DFT results

ScBiSb2Te6 [Cm], sheet, 1 layer by PET-OMAD-S+D3(BJ) (machine-learned potential) → cleavage energy 0.72 J/m²
ZrSnS4 [#12], two-dimensional crystal, 2-layer slab by DFT (LDA) → cleavage energy 0.27 J/m²
WMo2S6 [#8], two-dimensional crystal, 2-layer slab by PBE+D3(BJ) → cleavage energy 0.56 J/m²
ordered WS1.5Te0.5 [#31], two-dimensional crystal, 2-layer slab by PBE+D3(BJ) → cleavage energy 0.65 J/m²
BiSbTe3 [#160], two-dimensional crystal, 1L nanosheet by PET-MAD-S 1.6+D3(BJ) (machine-learned potential) → cleavage energy 0.35 J/m²
1T-HfS2 [P-3m1], sheet, 3 layers by PET-OMAD-S+D3(BJ) (machine-learned potential) → cleavage energy 0.69 J/m²
GeSb2S2Te2 [#160], two-dimensional crystal, 1L nanosheet by DFT (LDA) → cleavage energy 0.24 J/m²
NbMoS4 [#12], two-dimensional crystal, 1L nanosheet by PBE+D3(BJ) → cleavage energy 0.56 J/m²
β-InSe, two-dimensional crystal, 3-layer slab by PBE+D3(BJ) → cleavage energy 0.29 J/m²
ordered Hf0.25Zr0.5Ti0.25S2 [#38], two-dimensional crystal, 1L nanosheet by MACE-MPA-0+D3(BJ) (machine-learned potential) → cleavage energy 0.36 J/m²
Bi3SbSe3Te3 [#8], two-dimensional crystal, 1L nanosheet by r2SCAN+D3(BJ) → cleavage energy 0.31 J/m²
TiOCl [#59], two-dimensional crystal, 2-layer slab by DFT (LDA) → cleavage energy 0.18 J/m²
In3TeSeS [Cm], sheet, 2 layers by PBE+D3(BJ) → cleavage energy 0.29 J/m²
SnCuO2 [P4mm], sheet, 3 layers by DFT (LDA) (remark: doubtful) → cleavage energy 0.46 J/m²
InGa2Se2S [#8], two-dimensional crystal, 1L nanosheet by PBE+D3(BJ) → cleavage energy 0.29 J/m²
ordered SnS1.5Se0.5 [#8], two-dimensional crystal, 2-layer slab by r2SCAN+D3(BJ) → cleavage energy 0.29 J/m²